According to rev-vdW-DF2, CdSnSe2 (#99) has a cell volume per atom of 27 Å³ per atom.
At the PBE level, ordered Sn0.0625Si0.4375Ge0.5 (#8) ((100) biaxial strain, ε = +2.4%) shows a cell volume per atom of 24 Å³ per atom.